Calculated properties

methylated amorphous SiO2 (a model of SiOCH), with 2.8 Si-CH3 and 1.4 OH per nm², reaction ethanedithiol → C2H5S2* + H* (by S-H scission, opening one of the surface's Si-O bonds; ethanedithiol = 1,2-ethanedithiol), 1.45 nm² cell; r2SCAN+rVV10 (remark: one patch of a glass that a learned potential made; the slab may have a lower form); dTS(H–O) of the bond formed in the reaction 1.27 Å; dTS(S–Si) of the bond formed in the reaction 2.36 Å; S–H separation at the saddle point for the bond that breaks 1.58 Å; O–Si separation at the saddle point for the bond that breaks 1.82 Å; lower bound on the saddle-point imaginary frequency 1018 cm^-1